{"formula": "Mn₆Ge₂P", "sg": "P6̄2m", "case": "(101̄0) surface, 16.4 Å film", "xc": "DFT-r2SCAN", "mean distance to the nearest neighbour [Å]": 2.411, "distance between the film's outermost nuclei [Å]": 15.13, "shortest distance between two atoms [Å]": 2.294}
{"formula": "NbVP8", "sg": "C2", "xc": "PET-OMAD-S (machine-learned potential)", "transverse speed of sound in a polycrystal [km/s]": 4.402, "elastic Debye temperature [K]": 574.2}